Within Stillinger-Weber (force field), a 2D sheet of WMoS₂Se₂ is found to have a lowest ω_opt(Γ) (< 0 if imaginary) of 74.99 cm^-1.

Within PBEsol, rhombohedral InAlSb₂ [R3m] (using the GaAlSb₂ cell parameters) is found to have a lowest ω_opt(Γ) (< 0 if imaginary) of 23.07 cm^-1.

tetragonal Cd₂ZnSSe₂ [I4̄m2] was studied in MACE-MPA-0 (machine-learned potential), where its lowest ω_opt(Γ) (< 0 if imaginary) equals 46.29 cm^-1.

TeSe3 [P4/mmm] (+1.6% uniaxial strain along [001]) was studied in PBEsol, where its lowest ω_opt(Γ) (< 0 if imaginary) equals 58.15 cm^-1.

BaAlGeH [P3m1] was studied in PBEsol, where its lowest ω_opt(Γ) (< 0 if imaginary) equals 111.0 cm^-1.

cubic MgPb₃ [Pm3̄m] was studied in PBE, where its lowest ω_opt(Γ) (< 0 if imaginary) equals 35.97 cm^-1.

KHTa2O6 [R3] was studied in SevenNet-l3i5 (machine-learned potential), where its lowest ω_opt(Γ) (< 0 if imaginary) equals -1476 cm^-1.

rhombohedral Hf₄Ge₃Sn [R3m] was studied in PET-MAD-S 1.6 (machine-learned potential) (remark: doubtful: it relaxed to a cell whose proportions differ from the given one's by over 8%), where its lowest ω_opt(Γ) (< 0 if imaginary) equals 59.79 cm^-1.

trigonal WMoN₂ [P3m1] (+2.25% uniaxial strain parallel to [0001]) was studied in PBEsol, where its lowest ω_opt(Γ) (< 0 if imaginary) equals 92.95 cm^-1.

Within SevenNet-0+D3(BJ) (machine-learned potential), orthorhombic magnesium metaniobate [P2₁2₁2] is found to have a lowest ω_opt(Γ) (< 0 if imaginary) of 50.37 cm^-1.

elemental ruthenium was studied in LDA, where its lowest ω_opt(Γ) (< 0 if imaginary) equals 211.2 cm^-1.

Within PBEsol, tetragonal Cu₃Al [P4/mmm] (-4.5% uniaxial strain parallel to [001]) is found to have a lowest ω_opt(Γ) (< 0 if imaginary) of 143.7 cm^-1.

hexagonal Sn₃Si [P6₃mc] was studied in PET-OMat-S (machine-learned potential), where its lowest ω_opt(Γ) (< 0 if imaginary) equals 30.90 cm^-1.

Within Stillinger-Weber (force field), trigonal HgZnSe₂ [P3m1] (under 1 GPa pressure) is found to have a lowest ω_opt(Γ) (< 0 if imaginary) of 56.77 cm^-1.

Within r²SCAN, cubic sodium monoxide [Pn3̄m] is found to have a lowest ω_opt(Γ) (< 0 if imaginary) of -43.41 cm^-1.

Within optB88-vdW, 1T-TiSe2 [P-3m1] is found to have a lowest ω_opt(Γ) (< 0 if imaginary) of 106.3 cm^-1.